Calculated properties

[optB88-vdW//rev-vdW-DF2] SiCl4 adsorbed on Si-terminated CoSi2(111) precovered with 3.4 (EtCp) per nm², 1.49 nm² cell (remark: the same calculation in rev-vdW-DF2 missed its lab check on clean surfaces; the layer has a lower arrangement that the search missed): energy of adsorption (negative = exothermic) = -0.54 eV
[G0W0@ωB97X-D3(BJ)//ωB97X-D3(BJ)] gaseous Mo(NtBu)2H2, name: bis(tert-butylimido)dihydridomolybdenum (remark: not checked against measurements): BE of occupied level 13 (levels counted from the highest, degeneracies grouped) = 15.5 eV, BE of occupied level 14 (levels counted from the highest, degeneracies grouped) = 15.7 eV, BE of occupied level 15 (levels counted from the highest, degeneracies grouped) = 17.8 eV, BE of occupied level 16 (levels counted from the highest, degeneracies grouped) = 22.5 eV, BE of occupied level 17 (levels counted from the highest, degeneracies grouped) = 22.9 eV, BE of occupied level 18 (levels counted from the highest, degeneracies grouped) = 26.8 eV
[HSE] cubic diamond (carbon), B_C-Va_C pair, μ_tot(q = +1) = 0 μB, μ_tot(q = 0) = 1 μB (remark: such barriers missed their lab check, and real ones can be far lower): classical activation energy for hole capture at charge 0, from the CC diagram = 1.35 eV, Marcus barrier for hole capture in charge state 0 = 1.21 eV
[r²SCAN] In-Zn-O in the amorphous phase (In:Zn at. ratio 1:3), O atom (bonded to 1 In and 3 Zn; 3.37 Å from the defect) at an O vacancy (charge 0; the missing O was bonded to 1 In and 3 Zn; nearest metals Zn at 1.5 Å, Zn at 1.5 Å, In at 2.1 Å, Zn at 2.5 Å and Zn at 3.0 Å) (remark: not checked against measurements; a learned potential made the glass; it may ionize in a larger cell; with the core hole its sign may differ): initial-state oxygen 1s core-electron binding energy minus its mean value in the film without defects = -0.02 eV, defect-induced initial-state shift in the O 1s binding energy of the same atom = 0.03 eV
[DD-PBE0 on HSE06 geometries] beta-Ga2O3 (C2/m), Ti on Ga's site next to interstitial H, charge +1, spin 1/2, on the Ga site with 6 O at a mean 2.00 Å, about C1 symmetry, nucleus: H with 1 O at 0.98 Å, part of the defect, 2.86 Å from the atom with the most spin: A_iso(¹H) = 0.58 MHz, axial component b of the ¹H hyperfine tensor (with A∥ = a + 2b) = 3.25 MHz, local spin population from Voronoi analysis = 0.001 electrons
[r2SCAN ΔSCF on HSE06 geometries] heteroepitaxial Si0.5Ge0.5 on Si(001) constrained to the substrate's in-plane lattice constant, Ge atom (bonded to 3 Si at 2.41 to 2.65 Å and 1 Ge at 2.45 Å; 2.1 Å from the defect's centre; 0.9 Å into the Si0.5Ge0.5 from the interface) at a Ge vacancy (charge -2; 2.1 Å into the Si0.5Ge0.5 from the interface) in a stack (remark: atoms' shifts narrowly missed their lab check; one small model of the interface): shift in the germanium 2p core-electron binding energy from its mean inside the pristine Si0.5Ge0.5 = -0.84 eV
[LAK with a full core hole on r2SCAN geometries] amorphous In-Ga-Zn oxide (In:Ga:Zn = 1:3:6), O atom (neighbours Ga at 1.80 Å (which has 4 O), Zn at 1.89 Å (4 O), Zn at 1.95 Å (4 O)), defect-free, quenched sample 8, 1 eV broadening, energy scale calibrated to ZnO's measured peak (remark: not checked against measurements; a learned potential made the glass): σ_peak (O K-edge absorption, 1st of 5 peaks) = 1.03 Mb, O K-edge XAS peak cross-section (peak 2 of 5) = 0.88 Mb, absolute height of the 3rd of 5 oxygen K-edge absorption peaks = 0.53 Mb, O K-edge XAS peak cross-section (peak 4 of 5) = 0.42 Mb, O K-edge XAS peak cross-section (peak 5 of 5) = 0.41 Mb
[r2SCAN+rVV10 on rescaled r2SCAN geometries] trigonal Ta2C (tantalum hemicarbide) (P-3m1), bound O–vacancy pair, with the vacancy on the C site,, nearest neighbors of O: 6 Ta (remark: not checked against measurements): interstitial O–vacancy binding energy without zero-point correction (positive = attractive) = 2.51 eV, O–vacancy binding energy (relative to interstitial O, positive for attraction, with r2SCAN ZPE correction) = 2.56 eV
[DD-r2SCAN] GaP (gallium phosphide), Li_Ga defect, μ_tot(q = -1) = 1 μB, μ_tot(q = -2) = 0 μB (remark: from an extrapolated curve; such values missed their lab check): reorganization energy in charge state -1, from the optimized geometry of charge state -2 = 0.11 eV, S (q = -1, from the q = -2 geometry) = 6.4
[PBE0-D3(BJ)//ωB97X-D3(BJ)] gas-phase dissociative ionization e⁻ + Y(NH2)(NEtMe)2 → Y(NEtMe)2 + NH2⁺ + 2 e⁻ (remark: not checked against measurements): thermodynamic threshold (T = 0 K) = 15.11 eV
[r2SCAN+rVV10//rev-vdW-DF2] reaction Si3H8* → SiH3SiH2SiH2* + H* on Si-terminated tetragonal MoSi2(112) precovered with 9.7 CO per nm², slab cell with a surface area of 1.24 nm² (remark: the same calculation in rev-vdW-DF2 missed its lab check on clean surfaces' barriers; the surface itself rearranges; the layer rearranges into a lower form than its reference; the layer has a lower arrangement that the search missed; counts from the reactant's rearranged layer; the top may be too high, as its layer is in a higher form than the reactant's; may include a further rebuilding of the surface; the top lies below the separated reactants or products): ETS − EIS, with the adsorbed reactant as initial state = 0.55 eV
[HISS] O at an interstitial site in amorphous In-Ga-Zn oxide (In:Ga:Zn = 2:1:2 at. ratio), relative to (1/2)O2 with EF at the CB minimum, site whose relaxed q = 0 state is a peroxy group, bonds in Å: first O to Zn 2.00 and In 2.14, second O to Zn 1.93 and In 2.27 (remark: a learned potential made the glass; not checked against measurements, and a related check on crystals missed; one site in one model; includes a lasting rearrangement of the glass): E_f (q = -2) = -0.99 eV